DFT (PBEsol) predicts that an isolated sheet of Ga2SbAsSe3Te3 (remark: doubtful) has an electron affinity χ of 5.2 eV.
DFT (PBE) gives TiGe2TaO6 in Fm-3m (at a pressure of 8 GPa) a N(E) within ~0.2 eV of EF of 0.418 states/eV per atom.